SiH2I2 adsorbed on Mo/Si-terminated tetragonal MoSi2(110) by rev-vdW-DF2 -> closest I(ads)–Mo(surf) contact 2.87 Å, closest Si(ads)–Mo(surf) contact 2.46 Å, shortest silicon-silicon bond from adsorbate to surface 2.78 Å, closest H(ads)–Mo(surf) contact 1.78 Å, length of the longest I-Si bond within the adsorbed species 2.81 Å, length of the longest Si-H bond within the adsorbed species 1.87 Å